compound  space group  case  method  density of states within about 0.4 eV of the Fermi level [states/eV per atom]
Al4HfZrC5  R3m  -  GGA-PBE  0.154
SnO  -  Sb substituting for Sn in a sheet, 25% Sb  MS2  0.513
TaSiC2  P6_3mc  neutral F in an interstitial position, 32-atom cell  GGA-PBE  0.323
cubic NiAs2  -  neutral Ni-site vacancy, 24-atom cell  GGA-PBE  0.432